First-principles data

When the copper scandium aluminum oxide Cu2ScAlO4 (space group No. 164) is calculated with RPBE (remark: doubtful), the orientationally averaged effective hole mass (harmonic average) is 1.542 m0. We ran PBE+D3(BJ) on W2Mo2S7Se (space group Pm) (-1.5% biaxial strain in the (001) plane) and found that its orientationally averaged effective hole mass (harmonic average) is 0.798 m0, its strain energy per atom is 7.474 meV atom⁻¹ and its mean in-plane stress σ∥ (positive = tensile) is -4.440 GPa.